Computed values

r2SCAN on HSE06 geometries gives a carbon-vacancy complex (C_Ge–Va_Ge) in diamond-cubic germanium (at the measured lattice, charge -3, spin 1/2, about Cs symmetry, nucleus: Ge with 3 Ge at 2.50 to 2.51 Å, 4.12 Å from the atom with the most spin, mean of 2 alike) (remark: the isotropic part lacks core polarization) an isotropic ⁷³Ge hyperfine constant of -9.84 MHz and an anisotropic ⁷³Ge hyperfine coupling constant b (A∥ = a + 2b) of -0.45 MHz.
HSE06 gives a manganese interstitial (Mnᵢ) in zinc blende Si₀.₅Ge₀.₅ (an ordered alloy, charge +1, spin 2, about C3v symmetry, nucleus: Ge with 4 Si at 2.40 Å, 4.8 Å from the atom with the most spin) (remark: the isotropic part lacks core polarization) an isotropic ⁷³Ge hyperfine constant of 2.57 MHz and an anisotropic ⁷³Ge hyperfine coupling constant b (A∥ = a + 2b) of -0.06 MHz.
DD-PBE0 on HSE06 geometries predicts that the hafnium-vacancy pair (Hf_Ge–Va_Ge) in quartz-type germania (charge -1, spin 1/2, about C1 symmetry, nucleus: Ge with 4 O at 1.73 to 1.85 Å, 2.73 Å from the atom with the most spin) (remark: the isotropic part lacks core polarization) has an isotropic ⁷³Ge hyperfine constant of 9.02 MHz and an anisotropic ⁷³Ge hyperfine coupling constant b (A∥ = a + 2b) of 0.27 MHz.
r2SCAN on HSE06 geometries predicts that Ge on La's site next to interstitial O in hexagonal La2O3 (P-3m1) (charge +2, spin 1/2, about C1 symmetry, nucleus: Ge with 4 O at 1.76 to 1.81 Å, part of the defect, 2.79 Å from the atom with the most spin) (remark: the isotropic part lacks core polarization) has an isotropic ⁷³Ge hyperfine constant of 1.52 MHz and an anisotropic ⁷³Ge hyperfine coupling constant b (A∥ = a + 2b) of -0.04 MHz.
PBEsol on HSE06 geometries predicts that the germanium-scandium pair (Ge_Zr–Sc_Zr) in monoclinic zirconium dioxide (P2₁/c, monoclinic) (charge 0, spin 1/2, about C1 symmetry, nucleus: Ge with 6 O at 1.86 to 2.02 Å, part of the defect, 1.86 Å from the atom with the most spin) (remark: a lower, rearranged state exists; the isotropic part lacks core polarization) has an isotropic ⁷³Ge hyperfine constant of 7.03 MHz and an anisotropic ⁷³Ge hyperfine coupling constant b (A∥ = a + 2b) of 0.16 MHz.